First-principles data

Compound, Space group, Functional, Remark, E_f [eV/atom]
monoclinic PtGe3SeSTe2, #6, GGA-PBE, -, -0.06
orthorhombic Pb5C3, #25, LAK, doubtful: it includes the strain energy of another functional's geometry, 1.32